Calculated properties

When tetragonal calcium copper oxide CaCu2O2 (space group I4_1/amd, No. 141) is calculated with HSE06, the calculated minimum direct energy gap is 2.75 eV.
We ran r2SCAN+rVV10 on hexagonal WB2(0001)/hexagonal WN(10-10), lattice match 4 and found that its ideal work of separation (W_sep) is 3.57 J/m², its minimum distance across the interface d_min is 2.08 Å and its contact potential difference (CPD) is -0.0889 eV.
We ran r2SCAN+rVV10 on a bilayer with WSeS on top of HfS2 and found that its areal binding energy is 15.6 meV/Å², its vertical distance between the layers is 3.32 Å and its interface dipole potential step is -0.0212 eV.
We ran r2SCAN+rVV10 on orthorhombic Cu2GeTe3(010)/tetragonal SrO2(001) and found that its minimum distance across the interface d_min is 2.86 Å and its interfacial dipole energy is 0.314 eV.
We ran r2SCAN+rVV10 on a bilayer with MoSeS on top of SnSe2 and found that its areal binding energy is 15.1 meV/Å², its vertical distance between the layers is 3.39 Å and its interface dipole potential step is 0.0613 eV.
When cubic barium iridium oxide Ba2Ir3O9 (space group I23, No. 197) is calculated with r2SCAN, the ρ is 7.83 g/cm3, the formation energy ΔE_cp relative to the most competing phases is -6 meV/atom, the cohesive energy E_c is 5.22 eV atom⁻¹ and the N(E_F) is 0.43 per eV per atom.
We ran r2SCAN+rVV10 with HSE06 band edges on orthorhombic Bi2O2S(021) on monoclinic Zn3Mo2O9(001) and found that its valence band offset E_v(Bi2O2S) − E_v(Zn3Mo2O9) is 1.40 eV and its conduction band offset E_c(Bi2O2S) − E_c(Zn3Mo2O9) is -1.67 eV.
When tetragonal MgF2(101) on orthorhombic LaFeO3(110) is calculated with r2SCAN+rVV10 with HSE06 band edges, the valence band offset E_v(MgF2) − E_v(LaFeO3) is -3.29 eV and the conduction band offset E_c(MgF2) − E_c(LaFeO3) is 2.68 eV.
We ran r2SCAN on trigonal hafnium zirconium carbide Hf2ZrC3 (space group P-3m1, No. 164) and found that its ρ is 10.56 g/cm3, its formation energy ΔE_cp relative to the most competing phases is 3 meV/atom, its cohesive energy E_c is 7.93 eV atom⁻¹ and its N(E_F) is 0.12 per eV per atom.
When Mg3MoO6 (space group R3) is calculated with r2SCAN, the incompressibility is 150 GPa.
When orthorhombic Ge2ON2(110)/HfO2(010) (Pbca) is calculated with r2SCAN+rVV10, the ideal work of separation (W_sep) is 2.66 J/m², the minimum distance across the interface d_min is 1.77 Å and the interfacial dipole energy is -0.337 eV.
We ran dielectric-dependent PBE0 on the a-La0.7P0.3O1.8/4H-SiC insulator-semiconductor interface (remark: a learned potential made the glass) and found that its calculated band gap of the dielectric is 6.26 eV.
When MAX-phase Zr2InN(0001)/hexagonal Ru(0001) is calculated with r2SCAN+rVV10, the ideal work of separation (W_sep) is 5.42 J/m², the minimum distance across the interface d_min is 2.55 Å and the contact potential difference (CPD) is -0.610 eV.
When orthorhombic BeSiN2(010)/cubic Ge(111) is calculated with r2SCAN+rVV10, the ideal work of separation (W_sep) is 1.31 J/m², the minimum distance across the interface d_min is 1.96 Å and the interfacial dipole energy is 0.257 eV.
When C2/m Nb6C5(110) on P4/mmm TiAl(001) is calculated with r2SCAN+rVV10, the ideal work of separation (W_sep) is 4.83 J/m², the minimum distance across the interface d_min is 2.04 Å and the contact potential difference (CPD) is -1.06 eV.
We ran r2SCAN+rVV10 with HSE06 band edges on orthorhombic Li2PdO2(001) on monoclinic As2Te3(100) and found that its valence band offset E_v(Li2PdO2) − E_v(As2Te3) is -0.543 eV and its conduction band offset E_c(Li2PdO2) − E_c(As2Te3) is 2.04 eV.
When Pnnm OsP2(010) on P42/mnm SnO2(100) is calculated with r2SCAN+rVV10 with HSE06 band edges, the valence band offset E_v(OsP2) − E_v(SnO2) is 2.07 eV and the conduction band offset E_c(OsP2) − E_c(SnO2) is 0.590 eV.
When PtGa2 on AlGaAs2(001) is calculated with r2SCAN, the specific interfacial energy is 0.937 J/m².
When Fd-3m La2Hf2O7(110) on P42/mnm MgF2(100) is calculated with r2SCAN+rVV10, the ideal work of separation (W_sep) is 0.580 J/m², the minimum distance across the interface d_min is 1.98 Å and the interfacial dipole energy is -0.721 eV.
When P63/mmc C(0001) on P63/m Sr3GaN3(0001) is calculated with r2SCAN+rVV10 (remark: this method failed a lab check: work of separation), the ideal work of separation (W_sep) is 0.417 J/m².
When orthorhombic RuGa2(010)/C-type Lu2Si2O7(010) is calculated with r2SCAN+rVV10, the ideal work of separation (W_sep) is 1.15 J/m², the minimum distance across the interface d_min is 1.95 Å and the interfacial dipole energy is 2.33 eV.
We ran r2SCAN+rVV10 on bct In(001)/monoclinic TaSe3(10-1) and found that its ideal work of separation (W_sep) is 0.523 J/m², its minimum distance across the interface d_min is 2.93 Å and its contact potential difference (CPD) is -1.14 eV.
We ran r2SCAN+rVV10 on MAX-phase V2GaC(0001)/TiO2(101) (I4_1/amd) (remark: this method failed a lab check: work of separation) and found that its ideal work of separation (W_sep) is 2.51 J/m².
When hexagonal C(0001)/cubic ScAs(100) is calculated with r2SCAN+rVV10, the ideal work of separation (W_sep) is 0.352 J/m², the minimum distance across the interface d_min is 3.61 Å and the contact potential difference (CPD) is -0.242 eV.